DFT results

When the reaction MoO2Cl2 → MoO2Cl* + Cl* at a full inhibitor layer of acetylacetone (enol) (bound by Hacac → C5H7O2* + ½ H2; 2.7 per nm²) on pristine W(110) (1.48 nm² cell) is calculated with rev-vdW-DF2//r²SCAN+rVV10 (remark: not checked against measurements; the top may be a constrained point on the way into the layer), the transition-state energy (relative to the separated reactants) is 0.36 eV.
When the reaction O-H* + MoO2Br2 → O-MoO2Br* + HBr at a full inhibitor layer of acetic acid (bound by AcOH + OH* → C2H3O2* + H2O; 3.4 per nm²) on a-SiO2 (4.1 OH/nm²) (1.45 nm² cell) is calculated with rev-vdW-DF2//r²SCAN+rVV10 (remark: not checked against measurements; one patch of a glass that a learned potential made; the slab has a lower form), the transition-state energy (relative to the separated reactants) is 0.83 eV, the activation barrier (from the adsorbed state) is 1.49 eV, the shift of the transition-state energy by the inhibitor (inhibited less uninhibited surface, each at its best site) is 0.68 eV, the reaction energy (from the separated reactants to the adsorbed products) is -0.14 eV and the reaction energy (from the separated reactants to the separated products) is 0.19 eV.
We ran rev-vdW-DF2//r²SCAN+rVV10 on the reaction Ru(tmm)(CO)3 → Ru(tmm)(CO)2* + CO (Ru(tmm)(CO)3 = tricarbonyl(trimethylenemethane)ruthenium) at a full inhibitor layer of aniline (bound by aniline + OH* → C6H6N* + H2O; 3.8 per nm²) on disordered RuO2 layer on Ru(0001), with 3.8 OH per nm² (a model of ruthenium's native oxide) (1.57 nm² cell) (remark: not checked against measurements; from a constrained structure, not a true saddle; its electronic state is in doubt; one patch of a glass that a learned potential made) and found that its transition-state energy (relative to the separated reactants) is 3.87 eV, its activation barrier (from the adsorbed state) is 4.27 eV and its shift of the transition-state energy by the inhibitor (inhibited less uninhibited surface, each at its best site) is 3.28 eV.
When the reaction Si-O + HCl → Si-Cl + H-O of one molecule with one Si-O bond in a-Si2N2O (at one 1.63 Å bond picked for a low transition state and for a low product, with the attacked Si bonded to 3 O and 1 N, and the leaving O to 2 Si at an angle of 120° to the bond) is calculated with r²SCAN+rVV10 (remark: barely checked against measurements; a learned potential made the glass; probably about 0.2 eV too low, to judge by coupled cluster on molecules; the attacked bond doesn't fully break), the transition-state energy (relative to the free gas and the empty glass) is 0.33 eV and the activation barrier (from the molecule's lowest state beside the bond) is 0.39 eV.
We ran optB88-vdW//r²SCAN+rVV10 on the reaction [C6H6N]* + Hf(MeCp)2Me(OMe) → Me* + [C6H6N]Hf(MeCp)2(OMe) (Hf(MeCp)2Me(OMe) = methoxo(methyl)bis(methylcyclopentadienyl)hafnium) at a full inhibitor layer of aniline (bound by aniline → C6H6N* + ½ H2; 5.4 per nm²) on pristine Cu(111) (1.48 nm² cell) (remark: not checked against measurements; a surface atom is drawn up, over an unknown barrier; an inhibitor lifts off the surface, over an unknown barrier; from a constrained structure, not a true saddle; its electronic state is in doubt) and found that its transition-state energy (relative to the separated reactants) is 1.62 eV and its activation barrier (from the adsorbed state) is 2.44 eV.
We ran rev-vdW-DF2//r²SCAN+rVV10 on the reaction Ru(tmm)(CO)3 → Ru(tmm)(CO)2* + CO* (Ru(tmm)(CO)3 = tricarbonyl(trimethylenemethane)ruthenium) at a full inhibitor layer of butanal (bound by butanal → C4H7O* + ½ H2; 3.8 per nm²) on bare Ru(0001) (1.57 nm² cell) (remark: not checked against measurements; the inhibitors move aside, over an unknown barrier; the top may be a constrained point on the way into the layer) and found that its transition-state energy (relative to the separated reactants) is 1.59 eV and its shift of the transition-state energy by the inhibitor (inhibited less uninhibited surface, each at its best site) is 4.92 eV.
When the reaction O-[C4H12NSi]* + MoO2Cl2 → O-MoOCl2(O[C4H12NSi])* at a full inhibitor layer of bis(dimethylamino)dimethylsilane (bound by SiMe2(NMe2)2 + H* → SiC4H12N* + C2H7N; 2.3 per nm²), less one molecule per cell, on hydroxylated ZrO2(-111) in the monoclinic phase, with 4.5 bridging OH/nm² (1.33 nm² cell) is calculated with rev-vdW-DF2//r²SCAN+rVV10 (remark: not checked against measurements), the transition-state energy (relative to the separated reactants) is 0.68 eV and the activation barrier (from the adsorbed state) is 3.03 eV.
We ran r²SCAN+rVV10 on the reaction [C6H6N]* + Ru(tmm)(CO)3 → [C6H6N]Ru(tmm)(CO)2* + CO (Ru(tmm)(CO)3 = tricarbonyl(trimethylenemethane)ruthenium) at a full inhibitor layer of aniline (bound by aniline + OH* → C6H6N* + H2O; 4.2 per nm²) on a-HfO2 (6.7 OH/nm²) (1.19 nm² cell) (remark: not checked against measurements; from a constrained structure, not a true saddle; one patch of a glass that a learned potential made) and found that its transition-state energy (relative to the separated reactants) is 3.83 eV and its activation barrier (from the adsorbed state) is 4.32 eV.
We ran optB88-vdW//r²SCAN+rVV10 on the reaction [C4H11N]* + HfCl4 → [C4H11N]·HfCl4* at a full inhibitor layer of butylamine (bound by BuNH2 → C4H11N*; 1.7 per nm²) on NH2/NH-terminated amorphous Si3N4 (4.3 NH2/nm², 4.3 NH/nm²) (1.16 nm² cell) (remark: not checked against measurements; an unconfirmed saddle; its edge-sharing tetrahedra may be unusually reactive; one patch of a glass that a learned potential made; the reference layer relaxed to a lower form; the slab has a lower form) and found that its transition-state energy (relative to the separated reactants) is -0.90 eV and its activation barrier (from the adsorbed state) is 1.46 eV.
We ran rev-vdW-DF2//r²SCAN+rVV10 on the reaction [C3H7O]* + Ru(EtCp)2 → EtCp* + [C3H7O]Ru(EtCp) (Ru(EtCp)2 = bis(ethylcyclopentadienyl)ruthenium) at a full inhibitor layer of isopropanol (bound by iPrOH → C3H7O* + ½ H2; 5.0 per nm²) on pristine TiN(100) (1.78 nm² cell) (remark: not checked against measurements; from a constrained structure, not a true saddle) and found that its transition-state energy (relative to the separated reactants) is 8.54 eV.
When the reaction Mo(CO)6 → Mo(CO)5* + CO* at a full inhibitor layer of benzotriazole (bound by benzotriazole → C6H5N3*; 2.0 per nm²) on bare Mo(110) (1.54 nm² cell) is calculated with r²SCAN+rVV10 (remark: not checked against measurements; a higher saddle may lie on the way; from a constrained structure, not a true saddle; the inhibitors move aside, over an unknown barrier), the transition-state energy (relative to the separated reactants) is -1.31 eV and the shift of the transition-state energy by the inhibitor (inhibited less uninhibited surface, each at its best site) is 4.00 eV.
We ran ωB97M-V//r²SCAN+rVV10 on the reaction O-H* + MoO2Br2 → O-MoO2Br* + HBr at a full inhibitor layer of acetic acid (bound by AcOH + OH* → C2H3O2* + H2O; 5.4 per nm²) on amorphous Al2O3 with 7.2 OH per nm² (1.11 nm² cell) (remark: not checked against measurements; one patch of a glass that a learned potential made; the reference layer relaxed to a lower form; the slab has a lower form) and found that its transition-state energy (relative to the separated reactants) is 0.93 eV, its activation barrier (from the adsorbed state) is 1.98 eV, its shift of the transition-state energy by the inhibitor (inhibited less uninhibited surface, each at its best site) is 1.86 eV and its reaction energy (from the separated reactants to the separated products) is 0.95 eV.
When the reaction Si-N + H2 → Si-H + H-N of one molecule with one Si-N bond in amorphous hydrogenated silicon carbonitride (a-SiCN:H) containing 39 at.% hydrogen (Si36N22C28H54 model) (at one 1.77 Å bond picked as typical, with the attacked Si bonded to 1 N and 3 C, and the leaving N to 3 Si at angles of 113° and 119° to the bond) is calculated with rev-vdW-DF2 on r²SCAN+rVV10 geometries (remark: barely checked against measurements; the glass is a bond-switching model; probably about 0.2 eV too low, to judge by coupled cluster on molecules; the highest of 2 saddles), the transition-state energy (relative to the free gas and the empty glass) is 2.54 eV and the activation barrier (from the molecule's lowest state beside the bond) is 2.65 eV.
We ran r²SCAN on r²SCAN+rVV10 geometries on the reaction Si-H + NH3 → Si-NH2 + H2 of one molecule with one Si-H bond in amorphous hydrogenated silicon carbide (a-SiC:H) containing 42 at.% hydrogen (Si40C44H60 model) (at one 1.49 Å bond picked as typical, with the attacked Si bonded to 2 H and 2 C, and the leaving H to 1 Si) (remark: barely checked against measurements; the glass is a bond-switching model; probably about 0.2 eV too low, to judge by coupled cluster on molecules) and found that its transition-state energy (relative to the free gas and the empty glass) is 2.23 eV and its activation barrier (from the molecule's lowest state beside the bond) is 2.05 eV.
When the reaction B-N + NH3 → B-NH2 + H-N of one molecule with one B-N bond in amorphous SiBCN containing 8 atomic percent hydrogen (modeled as Si28B24N54C8H10) (at one 1.46 Å bond picked for a low transition state, with the attacked B bonded to 1 N and 2 C, and the leaving N to 1 B and 2 Si at angles of 98° and 130° to the bond) is calculated with PBE0-D3(BJ) on r²SCAN+rVV10 geometries (remark: barely checked against measurements; the glass is a bond-switching model; this glass's gap and easiest reactions may be those of defects; probably about 0.2 eV too low, to judge by coupled cluster on molecules; the attacked bond doesn't fully break), the transition-state energy (relative to the free gas and the empty glass) is -0.20 eV and the activation barrier (from the molecule's lowest state beside the bond) is 1.29 eV.
When the reaction [C2H5O]* + Ru(EtCp)2 → EtCp* + [C2H5O]Ru(EtCp) (Ru(EtCp)2 = bis(ethylcyclopentadienyl)ruthenium) at a full inhibitor layer of ethanol (bound by EtOH → C2H5O* + ½ H2; 5.4 per nm²) on pristine Co(0001) (1.47 nm² cell) is calculated with optB88-vdW//r²SCAN+rVV10 (remark: not checked against measurements; a higher saddle may lie on the way; an inhibitor lifts off the surface, over an unknown barrier; an unconfirmed saddle), the transition-state energy (relative to the separated reactants) is 2.53 eV and the activation barrier (from the adsorbed state) is 3.32 eV.